Computed values

Calculations on LaSc3Ag2 (space group P4/mmm) with r²SCAN yield a closest Sc–Ag contact distance of 2.95 Å and a shortest La–La distance of 3.45 Å.

With r²SCAN, we obtain for EuPtGe (space group P213) a 5d-projected local density of states at the Fermi level per eV per europium atom of 0.17, a 4f-projected local density of states at the Fermi level per eV per europium atom of 0.92, a 5d-projected local density of states at the Fermi level per eV per platinum atom of 0.084, a 4s-projected local density of states at the Fermi level per eV per germanium atom of 0.011 and a 4p-projected local density of states at the Fermi level per eV per germanium atom of 0.16.

With r²SCAN, we obtain for SrIr2Al9 (space group P6/mmm) a closest Ir–Al contact distance of 2.35 Å and a closest Sr–Al contact distance of 3.59 Å.

Calculations on Zn4TlP3 (space group R-3m) with r²SCAN yield an average Zn Bader charge of 0.66 e, an average Tl Bader charge of 0.52 e and an average P Bader charge of -1.05 e.

Calculations on tin selenohypodiphosphate (Sn₂P₂Se₆) (space group Pc) with r2SCAN+rVV10 yield a closest P–Se contact distance of 2.18 Å and a closest Sn–Se contact distance of 2.84 Å.

With r²SCAN, we obtain for GdCuW2O8 (space group P-1) an effective mass of conduction electrons along a direction inclined 9° to the reciprocal lattice vector a* of 2.6 m_0, a conduction-band effective mass at 5° from [011̄] of 5.5 m_0 and a conduction-band effective mass at 9° from [011] of 9.7 m_0.

Calculations on CuGeY (space group P6₃/mmc) with r²SCAN yield a DOS at EF of 0.31 per eV per atom.

Calculations on NdPdTl (space group P-62m) with r²SCAN yield a density of states at the Fermi level with spin-orbit coupling of 0.70 per eV per atom.